Within r²SCAN ΔSCF on r²SCAN+rVV10 geometries, a surface Rh atom (bonded to H and 9 Rh, and to C of the adsorbate; 0.1 Å above the adsorbate-free surface's top heavy atom) beside reacted AlMe2Cl (split into CH3AlCl (on Rh) and CH3 (on Rh)) on Rh(111) (clean surface) (surface coverage 1.01 nm⁻²) (remark: its lab check passed, but had no case like this; other products may be lower) is found to have a core-level Rh 3d5/2 binding energy (from the Fermi level, calibrated to one measured line) of 307.09 eV, a core-level Rh 3d5/2 binding-energy shift (relative to the substrate's own line) of -0.13 eV, an initial-state part of the Rh 3d5/2 shift (relative to the substrate's own line) of -0.24 eV and a final-state (screening) part of the Rh 3d5/2 shift (relative to the substrate's own line) of 0.11 eV.